First-principles data

formula; space group; method; calculated band gap Eg [eV]
Ba2N2Se; C2/c; DFT-HSE06; 1.3